DFT results

cubic LiNi$_{2}$Si(110) surface [Fm$\bar{3}$m, cubic], 5.8 Å slab
functional: mBEEF
mean density of states in a window of roughly ±0.2 eV centred on E$_{F}$: 0.504 states/eV per atom

monoclinic AlGa$_{4}$InSb$_{6}$ [Pm, monoclinic], neutral In on the Ga site ($\mathrm{In_{Ga}}$) (site 1 of 4), periodic cell with 24 atoms
functional: optPBE-vdW
computed HOMO-LUMO gap: 0.000 eV

rhombohedral CCdN$_{2}$(11$\bar{2}$0) surface [R$\bar{3}$m, rhombohedral], 8.8 Å slab
functional: GAM
ionization potential: 4.89 eV

monoclinic Al$_{4}$AsPSb$_{2}$(010) surface [Cm, monoclinic], 4.1 Å slab
functional: HSEsol
CBM depth below vacuum: 3.58 eV

Ru₂PtCuAl₂ [P4/mmm]
functional: vdW-DF-cx
mean density of states in a window of roughly ±0.2 eV centred on E$_{F}$: 0.930 states/eV per atom

Fe3Ge [Pm-3m], (311) surface, 6.5 Å film
functional: MACE-MPA-0 (machine-learned potential)
specific surface energy: 2.05 J/m2

orthorhombic P$_{2}$W, Mg incorporated on the W sublattice ($\mathrm{Mg_{W}}$), 1/12 substitution
functional: r²SCAN+SOC
remark: doubtful: it includes the strain energy of another functional's geometry
substitution energy: 1.50 eV

tetragonal CdCu$_{2}$O$_{4}$ [I4$_{1}$/a, tetragonal]
functional: MACE-MPA-0+D3(BJ) (machine-learned potential)
c$_{44}$: 45.45 GPa
ν$_{H}$: 0.344

monoclinic ordered Sn$_{0.4}$Ge$_{0.6}$ [C2/m, monoclinic], neutral missing Ge atom ($\mathrm{V_{Ge}}$) (site 1 of 3), periodic cell with 30 atoms
functional: HSE06
mean density of states in a window of roughly ±0.4 eV centred on E$_{F}$: 0.203 states/eV per atom

Ni2V2O7 [C2/c]
functional: HSE06
remark: not the ground state
hole conductivity effective mass (directional harmonic mean): 2.211 m0
largest single-site spin moment (m$_{max}$): 1.732 μB

monoclinic AlGaSSe$_{2}$(010) surface [Cc, monoclinic], 11.5 Å slab
functional: HSE06
CBM depth below vacuum: 3.52 eV

hcp Ni, Al on a lattice site ($\mathrm{Al_{Ni}}$), 1/36 substitution
functional: r²SCAN+rVV10
remark: doubtful
total spin moment per cell: 22.32 μB